## ordered Mg₀.₅Cd₀.₅S [P3m1, #156]
r2SCAN shifted to the HSE06 gap results
refractive index at 589 nm (across c): 2.38
refractive index at 589 nm (along c): 2.53

## CdNbO₃F [P2₁/m, #11]
r2SCAN shifted to the HSE06 gap results
refractive index at 589 nm (nearly perpendicular to the bc plane): 1.92
refractive index at 589 nm (along b): 1.98
refractive index at 589 nm (at 9° from c): 2.07

## C₁₀H₂₂N₂O₄Zn [C2/c, #15]
r2SCAN+rVV10 shifted to the HSE06 gap results
refractive index at 589 nm (along b): 1.57
refractive index at 589 nm (at 39° from a): 1.58
refractive index at 589 nm (at 32° from c): 1.63

## Cs₃Sm₂TbTe₆ [C2/m, #12]
r2SCAN+rVV10 shifted to the HSE06 gap results
refractive index at 589 nm (perpendicular to the ab plane): 2.63
refractive index at 589 nm (along a): 2.87
refractive index at 589 nm (along b): 2.87

## Cs2ZnPo2 [Ibam]
r2SCAN shifted to the HSE06 gap + spin-orbit coupling results
refractive index at 589 nm (along a): 2.73
refractive index at 589 nm (along b): 2.78
refractive index at 589 nm (along c): 3.08

## TiWO4 [Cmmm]
r2SCAN+U shifted to the HSE06 gap results
refractive index at 589 nm (along a): 2.65
refractive index at 589 nm (along b): 1.57
refractive index at 589 nm (along c): 2.59

## SnSbSe [R-3m, #166]
r2SCAN+rVV10 shifted to the HSE06 gap results
refractive index at 589 nm (across c): 4.98
refractive index at 589 nm (along c): 4.05

## NaLaSiO4 [Pnma]
r2SCAN shifted to the HSE06 gap results
refractive index at 589 nm (along a): 1.79
refractive index at 589 nm (along b): 1.75
refractive index at 589 nm (along c): 1.78
observed: NaLaSiO4 (hexagonal): refractive index 1.867 (at 589 nm, in the basal plane), refractive index 1.84 (at 589 nm, along c)

## Rb₃AgGe₄ [Pmmn, #59]
r2SCAN shifted to the HSE06 gap results
refractive index at 589 nm (along a): 3.47
refractive index at 589 nm (along b): 3.23
refractive index at 589 nm (along c): 4.24

## RbNa₂Au₃P₂ [R-3m, #166]
r2SCAN shifted to the HSE06 gap results
refractive index at 589 nm (across c): 3.69
refractive index at 589 nm (along c): 3.27

## arsenous iodide [R-3, #148]
r2SCAN+rVV10 shifted to the HSE06 gap results
refractive index at 589 nm (across c): 3.28
refractive index at 589 nm (along c): 3.08
observed: refractive index 2.59 (hexagonal, at 589 nm, in the basal plane, approximate), refractive index 2.23 (D0_5 type, single crystal, along c)

## RbK₂CdBr₅ [I4/mcm, #140]
r2SCAN+rVV10 shifted to the HSE06 gap results
refractive index at 589 nm (across c): 1.77
refractive index at 589 nm (along c): 1.79

## Tl₃ZrSb₃S₈ [R-3m, #166]
r2SCAN+rVV10 shifted to the HSE06 gap results
refractive index at 589 nm (across c): 5.25
refractive index at 589 nm (along c): 4.10

## Tl4Ta2Se11 [P-1]
r2SCAN+rVV10 shifted to the HSE06 gap results
refractive index at 589 nm (at 4° from c): 3.72
refractive index at 589 nm (at 15° from a): 3.84
refractive index at 589 nm (at 20° from b): 3.97

## CsRbSnTe3 [P-1]
r2SCAN+rVV10 shifted to the HSE06 gap results
refractive index at 589 nm (at 33° from a): 2.68
refractive index at 589 nm (at 34° from b): 2.73
refractive index at 589 nm (at 50° from c): 2.93

## Sn₅O₆ [P2₁/c, #14]
r2SCAN+rVV10 shifted to the HSE06 gap results
refractive index at 589 nm (at 12° from a): 2.51
refractive index at 589 nm (at 14° from c): 2.70
refractive index at 589 nm (along b): 2.78